Computed values

TASK on r2SCAN+rVV10 geometries run on HfS2, P-3m1 phase, with 2.08% of Hf replaced by V (3.1 × 10^20 cm^-3), layered bulk, neutral dopants in a periodic supercell, undoped r2SCAN+rVV10 lattice parameters, without SOC (remark: not checked against measurements) finished: computed mean energy of the minority-spin V d level in the gap (above the valence band edge) = 1.75 eV, computed bottom of the minority-spin V d level in the gap (above the valence band edge) = 1.70 eV, computed top of the minority-spin V d level in the gap (above the valence band edge) = 1.79 eV, filling of the minority-spin V d level in the gap = 0.0 %, share on V of the minority-spin V d level in the gap = 78 %